DFT-HSE06 run on monoclinic Rb2Cs2TeSSe4 (space group Cm) finished: mean nearest-neighbour (NN) distance of rubidium for a coordination number of 7 = 3.693 Å, mean nearest-neighbour (NN) distance of cesium for a coordination number of 7 = 3.662 Å